Calculated properties

H2* → 2 H* on N-precovered Ir(111) (5.8 N/nm²), 1.03 nm² surface supercell by r2SCAN+rVV10//rev-vdW-DF2 (remark: not checked against measurements; a stray imaginary mode, so a lower structure may lie near) -> energy change of the surface reaction, each species adsorbed on its own -1.08 eV
amorphous mixed oxide of indium, gallium and zinc in the atomic proportions 2:3:1, O atom (neighbours Ga at 1.84 Å (which has 4 O), In at 2.10 Å (5 O), In at 2.18 Å (6 O)), sample 8, generated by quenching, no defect introduced, smeared by 1 eV, energy axis anchored to the peak position measured for ZnO by LAK with a full core hole on r2SCAN geometries (remark: such values missed their lab check; a learned potential made the glass) -> onset energy of the oxygen K-edge NEXAFS spectrum at the 0.25 Mb level 531.86 eV, centre of gravity of the oxygen K-edge X-ray absorption spectrum over 528–548 eV 538.63 eV, E_peak (O K-edge XAS, peak 1 of 4) 533.8 eV, energy of the 2nd of 4 peaks in the O K-edge XANES 538.1 eV, hν at O K-edge XAS peak 3 of 4 540.1 eV, oxygen K-edge absorption peak energy (4th of 4 peaks) 545.5 eV
In-Zn-O in the amorphous phase (In:Zn at. ratio 5:1), In atom (bonded to 5 O; to 6 O without the defect; 2.54 Å from the defect) at an O vacancy (charge 0; the missing O was bonded to 2 In and 1 Zn; nearest metals Zn at 1.7 Å, In at 2.1 Å, In at 2.5 Å, Zn at 2.7 Å and In at 3.0 Å) by DFT-r2SCAN (remark: such values missed their lab check, which had only other elements; a learned potential made the glass; it may ionize in a larger cell) -> ¹¹⁵In quadrupole coupling C_Q (eQV_zz/h) -245 MHz, ηQ 0.40
bare TiN(100), C atom (in CH3O; bonded to 3 H and O) of the adsorbed product of the step MeOH → OMe* + H* (MeOH dissociates at a bond to H), coverage 0.86 per nm² by RPBE ΔSCF on r2SCAN+rVV10 geometries (remark: its lab check passed, but had no case like this; the program warned about the relaxation's electronic state; the product may have lower forms; the hole is probably overscreened in this small cell) -> C 1s binding energy (referenced to the Fermi level, calibrated to one measured line) 286.75 eV
w-aluminum nitride, Hf–Zr defect pair (Hf_Al–Zr_Al), charge +1, spin 1/2, about C1 symmetry, nucleus: Al with 4 N at 1.87 to 1.91 Å, 3.09 Å from the atom with the most spin by DD-PBE0 on HSE06 geometries (remark: the isotropic part lacks core polarization) -> isotropic ²⁷Al HFCC -5.94 MHz, ²⁷Al anisotropic hyperfine constant b (A∥ = a + 2b) 3.37 MHz
4H-silicon carbide, complex of a C antisite on the Si site and vanadium at the Si position, 4H polytype, charge -1, spin 1, on the quasi-cubic site of Si and the quasi-cubic site of Si, about C1 symmetry, nucleus: Si with 4 C at 1.83 to 1.90 Å, 3.11 Å from the atom with the most spin by DFT-HSE06 -> Voronoi spin population of the atom 0.010 electrons, atomic s spin population ρs (PAW sphere) 0.003 electrons, atomic p spin population ρp (PAW sphere) 0.004 electrons
hydroxylated monoclinic HfO2 (001) facet with 7.6 μ-OH groups per nm², N atom (bonded to 2 C and Hf, and to Hf of the surface; one of 2 alike) of intact adsorbed Hf(NMe2)4, adsorbed at a surface density of 0.95 × 10¹⁴ per cm² by PBEsol ΔSCF on r2SCAN+rVV10 geometries (remark: not checked against measurements; at best metastable, as a reacted form is lower) -> N 1s BE shift from N attached to 2 C and one Hf in TDMAHf vapor -0.33 eV
H diffusion along the Rh(111)/Ta-terminated WC-type TaN(0001) coincidence interface, coincidence-site match of 16:13 surface cells, θ = 13.9°, TaN strain 1.5%, 1.5% by RPBE (remark: the same calculation in r2SCAN missed its lab check; an idealized interface) -> H_i migration barrier, [-101] direction 0.58 eV, H_i migration barrier, [1-21] direction 0.58 eV
bare rutile TiO2(110), recoil ejection of O from the surface, kick 50° from the outward normal at a random open azimuth to the O atom, which has 2 O-Ti bonds to the surface and is outermost, 1.15 nm² cell at 0 K, one trajectory after a recoil of 11.1 eV by r2SCAN molecular dynamics -> surface-normal KE of O (t = 7.31 fs) 3.43 eV, surface-normal KE of O (t = 17.29 fs) 1.33 eV, surface-normal KE of O (t = 34.46 fs) 0.38 eV, surface-normal KE of O (t = 59.36 fs) 0.35 eV, surface-normal KE of O (t = 83.94 fs) 0.28 eV
β-gallium(III) oxide (C2/m), C–H defect pair (C_O–H_i), O site with Ga coordination number 3 and average bond distance 1.91 Å, supercell moment 1 μB for charge +2, 0 μB for charge +1, metastable atomic arrangement for charge +1 by HISS (remark: it has rearranged away from the named sites; one charge is never the lowest (negative U); the host also self-traps holes; such values missed their lab check) -> FWHM at 0 K of the luminescence from hole capture by a centre of charge +1 0.51 eV
COOH adsorbed on the (321) face of molybdenum with an existing adlayer of 1.8 acac/nm², 1.67 nm² cell, acac: acetylacetonate by rev-vdW-DF2 (remark: this method missed its lab check on clean surfaces; the layer has a lower arrangement that the search missed) -> formation energy (gas-phase references: H2O, CH4, H2) 0.31 eV
(0001) face of beta-Si3N4 carrying 6.0 OH sites and 6.0 NH sites per nm², band of the O-H stretch of hydrogen-bonded OH bonded to Si (one mode per cell) at the reacting site after the step O-H* + SiMe3(NMe2) → O-SiMe3* + HNMe2, 1.5 nm² supercell by rev-vdW-DF2 (remark: the product may have lower forms) -> mean length of the bonds involved in the stretch 0.989 Å
amorphous In-Ga-Zn oxide (In:Ga:Zn = 5:1:6), Ga atom (bonded to 4 O; 2.41 Å from the defect) at an O vacancy (charge +2; the missing O was bonded to 1 In, 1 Ga and 2 Zn; nearest metals Zn at 1.9 Å, Zn at 2.2 Å, Ga at 2.4 Å, In at 2.6 Å and Zn at 3.1 Å) by DFT-r2SCAN (remark: not checked against measurements; a learned potential made the glass; without the cell's charged background, about 0.2 eV higher per unit of positive charge; with the core hole its sign may differ) -> Ga 1s binding energy shift without final-state effects, relative to the Ga average in the defect-free film 0.43 eV, initial-state Ga 1s core-level shift (CLS) from the same atom's binding energy in the pristine structure 0.29 eV
Ta on Ni's site in amorphous Ni60Nb40, mean over sites by PBEsol on r2SCAN geometries (remark: not checked against measurements; a learned potential made the glass; only 2 sites gave a value) -> E_sub (vs. bulk Ta and bulk Ni) 1.05 eV
Ga-Zn-O in the amorphous phase (Ga:Zn at. ratio 5:1), O atom (bonded to 2 Ga and 1 Zn; 3.22 Å from the defect) at an O vacancy (charge 0; the missing O was bonded to 3 Ga; nearest metals Ga at 1.5 Å, Ga at 1.5 Å, Ga at 2.0 Å, Ga at 3.2 Å and Zn at 3.3 Å) by DFT-r2SCAN (remark: not checked against measurements; a learned potential made the glass; with the core hole its sign may differ) -> O 1s binding energy shift without final-state effects, relative to the O average in the defect-free film -0.41 eV, initial-state O 1s core-level shift (CLS) from the same atom's binding energy in the pristine structure -0.09 eV
TMS-functionalized α-cristobalite SiO2(101) with 2.4 O-TMS and 2.4 OH per nm², Mo atom (bonded to 5 Cl, and to O of the surface) of intact adsorbed MoCl5, adsorbed at a surface density of 0.61 × 10¹⁴ per cm² by PBEsol ΔSCF on r2SCAN+rVV10 geometries (remark: not checked against measurements; one of several forms of this termination; less sure, as electrons probably drifted into a level that the hole pulls down; about the mean of a spin-split line; functionals disagree widely; less sure for a transition metal in a compound) -> core-level Mo 3d5/2 binding-energy shift relative to Mo bonded to 6 C in gaseous hexacarbonylmolybdenum 1.95 eV